DFT results

[r2SCAN+rVV10] bare Co(0001), O atom (bonded to 3 Co of the surface; one of 3 alike) of reacted O3 (split into 3 × O (on Co)), coverage 1.19 per nm² (remark: other products may be lower): shortest bond length O-Co (to the surface) = 1.85 Å, longest bond length O-Co (to the surface) = 1.86 Å, height above the adsorbate-free surface's top heavy atom = 1.2 Å